DFT results

We ran r2SCAN meta-GGA on rhombohedral In2 O6 Ti1 Zn1 (space group R3) and found that its wavenumber of the lowest-lying optical phonon at the Brillouin zone centre (negative if imaginary) is 96.07 cm⁻¹, its average ε∞ is 4.830, its orientationally averaged refractive index in the long-wavelength limit is 2.198 and its ne − no is -0.114.

When trigonal Cd3 Pd2 (space group P-3m1) is calculated with HSE06 hybrid DFT, the wavenumber of the lowest-lying optical phonon at the Brillouin zone centre (negative if imaginary) is 80.89 cm⁻¹.

We ran r2SCAN meta-GGA on orthorhombic Al1 Ga3 P3 Sb1 (space group Amm2) (cell parameters taken from Ga3AlAs3Sb) and found that its wavenumber of the lowest-lying optical phonon at the Brillouin zone centre (negative if imaginary) is 64.76 cm⁻¹.

When trigonal C5 Pb1 Si4 (space group P3m1) is calculated with PET-MAD-S 1.6 (machine-learned potential), the wavenumber of the lowest-lying optical phonon at the Brillouin zone centre (negative if imaginary) is 81.17 cm⁻¹, the direction-averaged lattice contribution to the thermal conductivity at 300 K is 107.3 W m-1 K-1, the in-plane (⊥ c) lattice thermal conductivity at 300 K is 147.6 W m-1 K-1, the κL along the c axis at 300 K is 26.80 W m-1 K-1 and the directionally averaged lattice thermal conductivity at 300 K without isotope scattering is 114.5 W m-1 K-1.

We ran DFT (PBEsol) on cubic Ag3 K1 Se4 Ti1 (space group P-43m) and found that its wavenumber of the lowest-lying optical phonon at the Brillouin zone centre (negative if imaginary) is 37.74 cm⁻¹, its average ε∞ is 5.850, its orientationally averaged refractive index in the long-wavelength limit is 2.419 and its ne − no is 0.000.

When rhombohedral Al4 As4 Cd1 Te1 (space group R3m) (cell parameters taken from CdAl4P4Te) is calculated with r2SCAN meta-GGA, the wavenumber of the lowest-lying optical phonon at the Brillouin zone centre (negative if imaginary) is 18.93 cm⁻¹.

We ran r2SCAN meta-GGA on Al5AsSb4 (space group R3m) and found that its wavenumber of the lowest-lying optical phonon at the Brillouin zone centre (negative if imaginary) is 40.74 cm⁻¹, its direction-averaged lattice contribution to the thermal conductivity at 300 K is 37.25 W m-1 K-1, its in-plane (⊥ c) lattice thermal conductivity at 300 K is 41.39 W m-1 K-1 and its directionally averaged lattice thermal conductivity at 300 K without isotope scattering is 38.23 W m-1 K-1.

We ran r2SCAN meta-GGA on tetragonal Ag1 Al1 Cd2 Se4 (space group I-4) (under an applied pressure of 2 GPa) and found that its wavenumber of the lowest-lying optical phonon at the Brillouin zone centre (negative if imaginary) is 32.18 cm⁻¹.

We ran MACE-MPA-0 (machine-learned potential) on TaCoSi (space group Cmcm) and found that its wavenumber of the lowest-lying optical phonon at the Brillouin zone centre (negative if imaginary) is 109.4 cm⁻¹.

When trigonal Ba1 Pb2 S3 (space group P-3m1) is calculated with DFT (PBEsol), the wavenumber of the lowest-lying optical phonon at the Brillouin zone centre (negative if imaginary) is 43.25 cm⁻¹.

When TiVInC (space group P-3m1) is calculated with PET-OMAD-S (machine-learned potential), the wavenumber of the lowest-lying optical phonon at the Brillouin zone centre (negative if imaginary) is 66.37 cm⁻¹.

When tetragonal Ca1 Os1 Pt1 Si2 (space group I-4m2) is calculated with HSE12, the wavenumber of the lowest-lying optical phonon at the Brillouin zone centre (negative if imaginary) is 128.2 cm⁻¹.

We ran PET-OMAD-S+D3(BJ) (machine-learned potential) on trigonal S3 Se5 W4 (space group P3m1) (ε_biax = +1.2% in the (0001) plane) and found that its wavenumber of the lowest-lying optical phonon at the Brillouin zone centre (negative if imaginary) is 20.94 cm⁻¹.

When triclinic As1 S1 Si1 (space group P-1) (+1.2% uniaxial deformation along [100]) is calculated with rVV10, the wavenumber of the lowest-lying optical phonon at the Brillouin zone centre (negative if imaginary) is 101.9 cm⁻¹.

When CdHg2S2Se (space group R3m) is calculated with BEEF-vdW, the wavenumber of the lowest-lying optical phonon at the Brillouin zone centre (negative if imaginary) is 19.84 cm⁻¹.

When cubic Cu2 Na1 (space group Fd-3m) is calculated with PET-MAD-S 1.6 (machine-learned potential), the wavenumber of the lowest-lying optical phonon at the Brillouin zone centre (negative if imaginary) is 132.5 cm⁻¹.

When tetragonal Ca1 O2 Sr1 (space group P4/mmm) (under an applied pressure of 6 GPa) is calculated with DFT (PBEsol), the wavenumber of the lowest-lying optical phonon at the Brillouin zone centre (negative if imaginary) is 151.8 cm⁻¹, the direction-averaged lattice contribution to the thermal conductivity at 300 K is 11.76 W m-1 K-1, the in-plane (⊥ c) lattice thermal conductivity at 300 K is 12.30 W m-1 K-1, the κL along the c axis at 300 K is 10.68 W m-1 K-1 and the directionally averaged lattice thermal conductivity at 300 K without isotope scattering is 11.88 W m-1 K-1.

We ran PET-OMat-S (machine-learned potential) on Rb2LuBiS4 (space group P2/m) (at 4 GPa) and found that its wavenumber of the lowest-lying optical phonon at the Brillouin zone centre (negative if imaginary) is 55.52 cm⁻¹.

When rhombohedral Ti3 W2 (space group R-3m) is calculated with r2SCAN meta-GGA, the wavenumber of the lowest-lying optical phonon at the Brillouin zone centre (negative if imaginary) is 117.4 cm⁻¹.

We ran r2SCAN meta-GGA on monoclinic O2 Sn1 (space group P21) and found that its wavenumber of the lowest-lying optical phonon at the Brillouin zone centre (negative if imaginary) is -33.30 cm⁻¹.

We ran HSE06 hybrid DFT on tetragonal Cu1 Ir2 Zn1 (space group P4mm) (-0.75% uniaxial deformation along [100]) and found that its wavenumber of the lowest-lying optical phonon at the Brillouin zone centre (negative if imaginary) is 108.4 cm⁻¹.

We ran r2SCAN+D3(BJ) on monoclinic Mo2 S1 Se7 W2 (space group Cm) (-1.5% uniaxial deformation along [001]) and found that its wavenumber of the lowest-lying optical phonon at the Brillouin zone centre (negative if imaginary) is 24.57 cm⁻¹.

When CdPbTeO6 (space group P312) (on the lattice of CdSnTeO6) is calculated with HSE06 hybrid DFT, the wavenumber of the lowest-lying optical phonon at the Brillouin zone centre (negative if imaginary) is 66.60 cm⁻¹.

When tetragonal Ag1 Pd2 W1 (space group P4/mmm) is calculated with EAM (force field), the wavenumber of the lowest-lying optical phonon at the Brillouin zone centre (negative if imaginary) is 70.03 cm⁻¹.